DFT results

SrCaCdBiAs (Cmc2₁) by HSE06 hybrid DFT -> heat of formation -0.91 eV/atom
1T-MoS₂ (P-3m1) by r2SCAN+rVV10 -> heat of formation -0.70 eV/atom [experimental value: MoS2 (P63/mmc): formation enthalpy -276.1 kJ/mol (single crystal, 298 K)]
Cs₂NaAsI₆ (Fm-3m) by r2SCAN+rVV10 -> net magnetization 0.00 Bohr magnetons per atom
LiNi₃O₄ (I4/mmm) by PBEsol, harmonic -> softest optical mode frequency at q = 0 in GGA-PBEsol (negative if unstable) 186 cm-1, PBEsol wavenumber of the highest mode at q = 0 with no LO-TO correction 541 cm-1, minimum phonon wavenumber over wave vectors that double the unit cell (DFT-PBEsol, negative when imaginary) 117 cm-1, GGA-PBEsol frequency of the leading phonon instability (negative, 0 if absent) 0 cm-1, ω_max (PBEsol phonons) 543 cm-1, PBEsol mean phonon frequency ⟨ω⟩ 314 cm-1
ZrCuGa₂ (P4/mmm) by r2SCAN meta-GGA -> V/N 16.0 A^3/atom
Na2CaZrO4 (P1) by an optimally tuned hybrid with spin-orbit coupling -> computed bandgap 6.12 eV
NaNbNF₃ (Cmc2₁) by r2SCAN+rVV10 -> V/N 13.3 A^3/atom
LiTi2In3 (P4/mmm) by anisotropic Eliashberg theory in PBEsol -> anisotropic Eliashberg Tc 0.0 K
chalcopyrite BeSiAs₂ by r2SCAN meta-GGA -> electron effective mass m* 0.34 m₀
In₂SbTe (P4/mmm) by r2SCAN meta-GGA -> V/N 29.0 A^3/atom
BaPtS₂ (Cmcm) by r2SCAN+rVV10 -> computed Eg^dir 0.17 eV
KAgS (Cmcm) by HSE06 hybrid DFT -> computed Eg^dir 3.40 eV, D_calc 3.57 g/cm3, energy above the convex hull of competing phases 34 meV/atom
KAgCrO₄ (Cmcm) by HSE06 hybrid DFT -> computed bandgap 2.68 eV
CsHgSO₄ (C2/m) by r2SCAN+rVV10 -> V/N 17.5 A^3/atom
Dy₄RhAl (F-43m) by r2SCAN meta-GGA -> D_calc 8.57 g/cm3, energy above the convex hull of competing phases -32 meV/atom, total density of states (TDOS) at EF 0.58 per eV per atom
Zn₂GaTe₂Cl₃ (C2) by perturbation theory for the dielectric response (r2SCAN) -> optical dielectric constant entering the Fröhlich polaron model 4.44